DFT results

When a Zn atom (bonded to 4 O; 2.32 Å from the defect) at interstitial H (charge +1; as a hydroxyl; nearest metals Zn at 2.3 Å, Zn at 2.5 Å, Zn at 2.5 Å, In at 2.6 Å and Zn at 2.7 Å) in In-Zn-O in the amorphous phase (In:Zn at. ratio 1:2) is calculated with LAK on r2SCAN geometries (remark: such values missed their lab check; a learned potential made the glass), the C_Q (e²qQ/h) of ⁶⁷Zn is -14.7 MHz. When a Zn atom (bonded to 4 O at 1.90 to 2.03 Å) in amorphous oxide with a metal composition of In:Ga:Zn = 1:2:1 (defect-free, melt-quenched sample 8) is calculated with r2SCAN with semicore states (remark: such values missed their lab check; a learned potential made the glass), the C_Q (e²qQ/h) of ⁶⁷Zn is 30.4 MHz. We ran r²SCAN on a Zn atom (bonded to 4 O; 3.62 Å from the defect) at an O vacancy (charge +2; the missing O was bonded to 4 Zn; nearest metals Zn at 1.7 Å, Zn at 2.4 Å, Zn at 2.7 Å, Zn at 2.9 Å and In at 3.1 Å) in In-Zn-O in the amorphous phase (In:Zn at. ratio 1:5) (remark: such values missed their lab check; a learned potential made the glass; includes a lasting rearrangement of the glass) and found that its C_Q (e²qQ/h) of ⁶⁷Zn is 22.7 MHz and its asymmetry parameter η of the electric field gradient tensor is 0.45. We ran r²SCAN on a Zn atom (bonded to 4 O; 3.97 Å from the defect) at an O vacancy with one H 2.3 Å away (charge +1; as H on metal; the missing O was bonded to 1 In, 1 Ga and 2 Zn; the metals nearest to the vacant site are Ga at 2.0 Å, Zn at 2.2 Å, Zn at 2.4 Å, In at 3.0 Å and Ga at 3.1 Å) in amorphous InGaZnO4 (remark: such values missed their lab check; a learned potential made the glass; the sign means little, as η is near 1) and found that its C_Q (e²qQ/h) of ⁶⁷Zn is 18.3 MHz and its asymmetry parameter η of the electric field gradient tensor is 0.91. We ran r²SCAN on a Zn atom (bonded to 4 O; 3.46 Å from the defect) at interstitial H (charge -1; as H on metal; nearest metals Ga at 1.6 Å, Ga at 2.9 Å, In at 3.0 Å, Zn at 3.5 Å and Ga at 3.5 Å) in amorphous oxide with a metal composition of In:Ga:Zn = 3:2:1 (remark: such values missed their lab check; a learned potential made the glass; usually not the lowest form at this charge) and found that its C_Q (e²qQ/h) of ⁶⁷Zn is 33.0 MHz and its asymmetry parameter η of the electric field gradient tensor is 0.45. When a Zn atom (bonded to 4 O at 1.96 to 2.00 Å) in amorphous Ga-Zn oxide (Ga:Zn = 5:1) (defect-free, quenched sample 5) is calculated with LAK on r2SCAN geometries (remark: such values missed their lab check; a learned potential made the glass), the C_Q (e²qQ/h) of ⁶⁷Zn is -8.6 MHz. When a Zn atom (bonded to 3 O; to 4 O without the defect; 2.76 Å from the defect) at an O vacancy (charge +2; the missing O was bonded to 4 Zn; nearest metals Zn at 2.1 Å, Zn at 2.6 Å, Zn at 2.8 Å, Zn at 2.9 Å and Ga at 3.5 Å) in amorphous oxide with a metal composition of In:Ga:Zn = 1:3:6 is calculated with HSE06 on r2SCAN geometries (remark: such values missed their lab check; a learned potential made the glass), the C_Q (e²qQ/h) of ⁶⁷Zn is 54.2 MHz. When a Zn atom (bonded to 3 O; 2.90 Å from the defect) at interstitial H (charge -1; as a hydroxyl; nearest metals Zn at 2.4 Å, Zn at 2.5 Å, Zn at 2.5 Å, Zn at 2.6 Å and Ga at 2.8 Å) in amorphous Ga-Zn oxide (Ga:Zn = 1:5) is calculated with r²SCAN (remark: such values missed their lab check; a learned potential made the glass; metals trap two of the electrons, and in HSE06 such forms are almost never as stable as charge +1; includes a lasting rearrangement of the glass), the C_Q (e²qQ/h) of ⁶⁷Zn is 53.8 MHz and the asymmetry parameter η of the electric field gradient tensor is 0.09. When a Zn atom (bonded to 4 O; 3.92 Å from the defect) at interstitial H (charge -1; as a hydroxyl; nearest metals Zn at 2.3 Å, Zn at 2.4 Å, Zn at 2.7 Å, In at 2.7 Å and In at 3.0 Å) in In-Zn-O in the amorphous phase (In:Zn at. ratio 2:1) is calculated with HSE06 on r2SCAN geometries (remark: such values missed their lab check; a learned potential made the glass; it may ionize in a larger cell; metals trap two of the electrons, and in HSE06 such forms are almost never as stable as charge +1), the C_Q (e²qQ/h) of ⁶⁷Zn is -16.4 MHz. We ran LAK on r2SCAN geometries on a Zn atom (neighbours O at 1.98, 2.01, 2.08 and 2.12 Å; H at 1.68 Å; nearest metal Zn at 2.74 Å; 1.68 Å from the defect) at an O vacancy holding one H (charge -1; as H on metal; the missing O was bonded to 1 In, 1 Ga and 1 Zn; nearest metals Ga at 1.5 Å, In at 1.9 Å, Zn at 2.4 Å, Ga at 3.4 Å and Ga at 3.6 Å) in amorphous oxide with a metal composition of In:Ga:Zn = 2:1:1 (remark: such values missed their lab check; a learned potential made the glass; it may ionize in a larger cell; metals trap two of the electrons, and in HSE06 such forms are almost never as stable as charge +1) and found that its C_Q (e²qQ/h) of ⁶⁷Zn is 11.9 MHz and its asymmetry parameter η of the electric field gradient tensor is 0.64. We ran HSE06 on r2SCAN geometries on a Zn atom (neighbours O at 1.84, 1.86 and 1.95 Å; nearest metal Zn at 2.91 Å; 2.44 Å from the defect) at interstitial H (charge +1; as a hydroxyl; nearest metals Zn at 2.3 Å, Zn at 2.4 Å, In at 2.6 Å, In at 2.8 Å and In at 2.9 Å) in amorphous In-Zn oxide (In:Zn = 1:3) (remark: such values missed their lab check; a learned potential made the glass) and found that its C_Q (e²qQ/h) of ⁶⁷Zn is 57.2 MHz and its asymmetry parameter η of the electric field gradient tensor is 0.41. When a Zn atom (bonded to 4 O at 1.94 to 2.02 Å) in amorphous In-Ga-Zn oxide (In:Ga:Zn = 2:1:3) (defect-free, quenched sample 4) is calculated with r2SCAN with semicore states (remark: such values missed their lab check; a learned potential made the glass), the C_Q (e²qQ/h) of ⁶⁷Zn is -7.9 MHz. When a Zn atom (bonded to 5 O; 3.43 Å from the defect) at an O vacancy (charge +2; the missing O was bonded to 2 Ga and 1 Zn; nearest metals Ga at 1.9 Å, Zn at 2.6 Å, Ga at 2.6 Å, Ga at 3.3 Å and Zn at 3.4 Å) in amorphous oxide with a metal composition of In:Ga:Zn = 1:3:2 is calculated with r²SCAN (remark: such values missed their lab check; a learned potential made the glass), the C_Q (e²qQ/h) of ⁶⁷Zn is -33.4 MHz and the asymmetry parameter η of the electric field gradient tensor is 0.40. When a Zn atom (bonded to 4 O; 3.96 Å from the defect) at an O vacancy with one H 3.8 Å away (charge -1; as H on metal; the missing O was bonded to 2 Ga and 1 Zn; the metals nearest to the vacant site are Zn at 1.7 Å, Ga at 1.8 Å, Zn at 2.1 Å, Zn at 2.4 Å and Zn at 2.8 Å) in Ga-Zn-O in the amorphous phase (Ga:Zn at. ratio 1:2) is calculated with HSE06 on r2SCAN geometries (remark: such values missed their lab check; a learned potential made the glass; metals trap two of the electrons, and in HSE06 such forms are almost never as stable as charge +1), the C_Q (e²qQ/h) of ⁶⁷Zn is 16.2 MHz. When a Zn atom (neighbours O at 1.90, 1.95, 1.99 and 2.09 Å; nearest metal Zn at 2.89 Å; 2.65 Å from the defect) at interstitial H (charge +1; as a hydroxyl; nearest metals Zn at 2.5 Å, Zn at 2.5 Å, Zn at 2.5 Å, Zn at 2.6 Å and Zn at 2.8 Å) in amorphous oxide with a metal composition of In:Ga:Zn = 5:1:6 is calculated with LAK on r2SCAN geometries (remark: such values missed their lab check; a learned potential made the glass; includes a lasting rearrangement of the glass), the C_Q (e²qQ/h) of ⁶⁷Zn is 22.9 MHz and the asymmetry parameter η of the electric field gradient tensor is 0.61. When a Zn atom (bonded to 4 O; 3.29 Å from the defect) at an O vacancy holding one H (charge -1; as H on metal; the missing O was bonded to 1 Ga and 3 Zn; nearest metals Zn at 1.7 Å, Ga at 2.1 Å, Zn at 2.5 Å, Zn at 2.8 Å and In at 2.8 Å) in amorphous oxide with a metal composition of In:Ga:Zn = 2:1:2 is calculated with r²SCAN (remark: such values missed their lab check; a learned potential made the glass; it may ionize in a larger cell; metals trap two of the electrons, and in HSE06 such forms are almost never as stable as charge +1), the C_Q (e²qQ/h) of ⁶⁷Zn is -22.3 MHz and the asymmetry parameter η of the electric field gradient tensor is 0.48. We ran r²SCAN on a Zn atom (bonded to 4 O; 4.00 Å from the defect) at an O vacancy (charge 0; the missing O was bonded to 1 Ga and 2 Zn; nearest metals Ga at 1.5 Å, Zn at 1.7 Å, Zn at 2.2 Å, Zn at 3.1 Å and Zn at 3.2 Å) in amorphous In-Ga-Zn oxide (In:Ga:Zn = 1:1:4) (remark: such values missed their lab check; a learned potential made the glass; the sign means little, as η is near 1) and found that its C_Q (e²qQ/h) of ⁶⁷Zn is 14.8 MHz and its asymmetry parameter η of the electric field gradient tensor is 0.94. We ran LAK on r2SCAN geometries on a Zn atom (bonded to 4 O; 2.98 Å from the defect) at an O vacancy (charge 0; the missing O was bonded to 1 In, 1 Ga and 1 Zn; nearest metals Ga at 1.7 Å, Zn at 1.9 Å, In at 2.4 Å, Zn at 3.0 Å and Zn at 3.5 Å) in amorphous oxide with a metal composition of In:Ga:Zn = 4:2:3 (remark: such values missed their lab check; a learned potential made the glass) and found that its C_Q (e²qQ/h) of ⁶⁷Zn is 52.7 MHz. We ran HSE06 on r2SCAN geometries on a Zn atom (bonded to 4 O; to 5 O without the defect; 2.59 Å from the defect) at an O vacancy with one H 2.4 Å away (charge -1; as H on metal; the missing O was bonded to 2 In, 1 Ga and 1 Zn; the metals nearest to the vacant site are In at 1.5 Å, In at 1.8 Å, Zn at 2.6 Å, Ga at 2.9 Å and Zn at 3.7 Å) in amorphous oxide with a metal composition of In:Ga:Zn = 5:1:3 (remark: such values missed their lab check; a learned potential made the glass; it may ionize in a larger cell; metals trap two of the electrons, and in HSE06 such forms are almost never as stable as charge +1) and found that its C_Q (e²qQ/h) of ⁶⁷Zn is -25.8 MHz. We ran HSE06 on r2SCAN geometries on a Zn atom (neighbours O at 1.87, 1.93 and 2.15 Å; H at 1.54 Å; nearest metal Zn at 2.83 Å; 1.54 Å from the defect) at an O vacancy with one H 3.6 Å away (charge -1; as H on metal; the missing O was bonded to 1 In and 3 Zn; the metals nearest to the vacant site are In at 2.0 Å, Zn at 2.1 Å, In at 2.4 Å, In at 2.6 Å and Zn at 3.1 Å) in In-Zn-O in the amorphous phase (In:Zn at. ratio 1:1) (remark: such values missed their lab check; a learned potential made the glass; it may ionize in a larger cell; metals trap two of the electrons, and in HSE06 such forms are almost never as stable as charge +1) and found that its C_Q (e²qQ/h) of ⁶⁷Zn is 37.3 MHz and its asymmetry parameter η of the electric field gradient tensor is 0.62. We ran HSE06 on r2SCAN geometries on a Zn atom (bonded to 4 O; 3.30 Å from the defect) at an O vacancy (charge 0; the missing O was bonded to 1 Ga and 2 Zn; nearest metals Zn at 1.6 Å, Ga at 1.6 Å, Zn at 2.1 Å, Zn at 3.3 Å and Ga at 3.3 Å) in amorphous oxide with a metal composition of In:Ga:Zn = 1:1:2 (remark: such values missed their lab check; a learned potential made the glass; includes a lasting rearrangement of the glass) and found that its C_Q (e²qQ/h) of ⁶⁷Zn is 21.3 MHz. When a Zn atom (bonded to 4 O; 3.70 Å from the defect) at an O vacancy holding one H (charge -1; as H on metal; the missing O was bonded to 2 In, 1 Ga and 1 Zn; nearest metals In at 1.7 Å, Ga at 1.8 Å, Zn at 2.3 Å, In at 2.5 Å and Zn at 3.8 Å) in amorphous oxide with a metal composition of In:Ga:Zn = 4:1:1 is calculated with HSE06 on r2SCAN geometries (remark: such values missed their lab check; a learned potential made the glass; metals trap two of the electrons, and in HSE06 such forms are almost never as stable as charge +1), the C_Q (e²qQ/h) of ⁶⁷Zn is 20.0 MHz. When a Zn atom (bonded to 4 O; 2.35 Å from the defect) at interstitial H (charge +1; as a hydroxyl; nearest metals Ga at 2.3 Å, Ga at 2.3 Å, Zn at 2.4 Å, Ga at 2.7 Å and Zn at 3.0 Å) in Ga-Zn-O in the amorphous phase (Ga:Zn at. ratio 1:1) is calculated with r²SCAN (remark: such values missed their lab check; a learned potential made the glass; includes a lasting rearrangement of the glass; the sign means little, as η is near 1), the C_Q (e²qQ/h) of ⁶⁷Zn is 13.8 MHz and the asymmetry parameter η of the electric field gradient tensor is 0.96. We ran HSE06 on r2SCAN geometries on a Zn atom (with a share of the trapped electrons; neighbours O at 1.89, 1.98 and 2.48 Å; nearest metal Ga at 2.30 Å; 4.29 Å from the defect) at an O vacancy holding one H (charge -1; as H on metal; the missing O was bonded to 3 Ga; nearest metals Ga at 1.5 Å, Ga at 2.0 Å, Zn at 2.7 Å, Ga at 2.8 Å and Zn at 3.4 Å) in amorphous Ga-Zn oxide (Ga:Zn = 2:1) (remark: such values missed their lab check; a learned potential made the glass; metals trap two of the electrons; the sign means little, as η is near 1) and found that its C_Q (e²qQ/h) of ⁶⁷Zn is -44.4 MHz and its asymmetry parameter η of the electric field gradient tensor is 0.94.